Calculated properties

Formula & Symmetry & Theory & Energy offset between the first and second valence bands [eV] \\
\hline
alpha-YSF & P4/nmm & DFT-r2SCAN & 0.00 \\
rhombohedral CaGeBr & No. 166 & r2SCAN+rVV10 & 0.94 \\
tetragonal La8O8Te3Se & No. 123 & DFT-r2SCAN & 0.00 \\
rhombohedral KNaCd2Br6 & No. 146 & r2SCAN+rVV10 & 0.00 \\